DFT results

* orthorhombic Ir1 Pd1 Te3 in Cmc21, (010) surface plane, thickness t = 10.4 Å: r2SCAN mean nearest-neighbour distance 2.627 Å, film thickness t from the outermost nuclear positions 9.079 Å, shortest interatomic contact 2.569 Å